{"compound": "LaMnCo2", "space_group": "R-3m", "method": "r2SCAN", "number of electrons in occupied 5d states per La atom": 2.3, "mean energy of the filled lanthanum 5d states measured from the Fermi level [eV]": -2.06, "number of electrons in occupied 4f states per La atom": 0.2, "mean energy of the filled lanthanum 4f states measured from the Fermi level [eV]": -1.60, "number of electrons in occupied 3d states per Mn atom": 5.6, "mean energy of the filled manganese 3d states measured from the Fermi level [eV]": -2.50}
{"compound": "LiGdUF8", "space_group": "I-4", "method": "r²SCAN+U", "volume [Å³ per atom]": 14.1}
{"compound": "Sr2ZnGe2OS6", "space_group": "P-421m", "method": "r²SCAN shifted to the HSE06 gap", "refractive index in the long-wavelength limit": 2.13, "high-frequency dielectric constant ε∞": 4.52, "RI at 589 nm": 2.20, "long-wavelength refractive-index anisotropy": 0.106, "birefringence value (Δn) at λ = 589 nm": 0.119, "Abbe number (νd)": 22}
{"compound": "Cr4Se3S3", "space_group": "R3", "method": "r2SCAN", "mn* parallel to the (001) plane [mₑ]": 3.1, "electron effective mass along [001] [mₑ]": 1.4}